Calculations on BHF$_{2}$(ads) → BF$_{2}$(ads) + H(ads) on the Mo(110) surface with rev-vdW-DF2 yield a B-H distance in the transition state (breaking bond) of 1.79 Å, a magnitude of the transition state's imaginary frequency (rigid slab) of 377 cm-1, a net Bader charge on the adsorbate in the transition state of -0.81 e and a zero-point correction to the forward barrier of -0.10 eV. With rev-vdW-DF2, we obtain for the surface step BH$_{3}$* + F* → BH$_{2}$* + HF* on the (111) face of iridium a B-H distance in the transition state (breaking bond) of 2.53 Å, a H-F distance in the transition state (forming bond) of 1.33 Å, a magnitude of the transition state's imaginary frequency (rigid slab) of 908 cm-1, a net Bader charge on the adsorbate in the transition state of -0.13 e and a zero-point correction to the forward barrier of -0.11 eV. With rev-vdW-DF2, we obtain for H loss from BHN(C(CH$_{3}$)(NCH$_{3}$))(CH$_{3}$)* to give BN(C(CH$_{3}$)(NCH$_{3}$))(CH$_{3}$)* + H* on the Cu(111) facet a B-H distance in the transition state (breaking bond) of 1.79 Å, a magnitude of the transition state's imaginary frequency (rigid slab) of 504 cm-1, a net Bader charge on the adsorbate in the transition state of -0.21 e and a zero-point correction to the forward barrier of -0.13 eV.